DFT results

| compound | space group | theory | remark | largest local spin magnetic moment μ$_{spin}$ [μ_B] | lab value |
|---|---|---|---|---|---|
| KFeVF6 | Imma | PBE+U | - | 3.780 | - |
| ZrVS$_{4}$ | P$\bar{6}$m2, No. 187 | DFT-r2SCAN | - | 1.154 | - |
| orthorhombic perovskite TiFeO$_{3}$ | - | revPBE | not the ground state | 3.672 | TiFeO3 (R-3): ordered moment 4 μB (for Fe, approximate, neutron diffraction) |
| C14 ZrMn$_{2}$ | - | WC | doubtful | 0.795 | - |
| VSnS4 | P-3m1 | DFT-r2SCAN | - | 1.281 | - |
| NaNi$_{2}$O$_{3}$ | C2/m, No. 12 | PBE+U | - | 1.720 | - |
| Sc$_{2}$SbFeO$_{6}$ | Cm, No. 8 | B3LYP | - | 4.027 | - |
| Hf3VFe2Si6 | Immm | DFT-PBE | - | 0.590 | - |